Computed values

- manganese chloride Mn2Cl5 (C2/c, No. 15): r²SCAN total magnetic moment per atom 0.00 μ_B/atom
- LaCuAu intermetallic (P6_3/mmc, No. 194): r²SCAN total magnetic moment per atom 0.00 μ_B/atom
- silver gold sulfide AgAuS (Pnma, No. 62): r²SCAN+rVV10 mass density 9.22 g cm⁻³, cohesive energy per atom 3.45 eV atom⁻¹; vs experimental value: AgAuS (petrovskaite): density 9.44 g/cm³ (X-ray density)
- manganese(III) phosphate (MnPO4) (C2/c, No. 15): r²SCAN+rVV10 ΔHf -2.34 eV atom⁻¹
- sodium nickel aluminum oxide NaNi3AlO8 (P-3m1, No. 164): r²SCAN+rVV10 total magnetic moment per atom 0.00 μ_B/atom
- BeP2O6 (C2): r²SCAN r2SCAN-calculated ε_inf 1.92
- thallium iron oxide TlFeO2 (Ima2, No. 46): r²SCAN+U maximal altermagnetic spin-splitting energy 0.26 eV, average altermagnetic (AM) splitting of opposite-spin bands 0.040 eV, energy of the lowest non-altermagnetic order relative to the lowest altermagnetic order 70.9 meV per magnetic atom
- PbF2 (P-62m): r²SCAN+rVV10 ΔHf -2.58 eV atom⁻¹; vs experimental value: PbF2 (phase not stated): formation enthalpy -158.5 kcal/mol (single crystal, 298 K)
- cesium lanthanum cadmium telluride CsLaCdTe3 (Cmcm, No. 63): r²SCAN+rVV10 mass density 5.40 g cm⁻³, signed distance to the hull of all other phases (positive above) -20 meV/atom, cohesive energy per atom 3.68 eV atom⁻¹; vs experimental value: density 5.404 g/cm³ (orthorhombic, calculated from X-ray cell)
- barium palladium scandium selenide BaPdSc2Se6 (C2/m, No. 12): r²SCAN+rVV10 mass density 4.59 g cm⁻³, signed distance to the hull of all other phases (positive above) 166 meV/atom, cohesive energy per atom 4.56 eV atom⁻¹
- sodium chromium chloride NaCrCl3 (P2_1/c, No. 14): r²SCAN+rVV10 total magnetic moment per atom 0.80 μ_B/atom
- AuICl (C2/c, No. 15): HSE calculated smallest direct band-gap energy Eg,dir 1.24 eV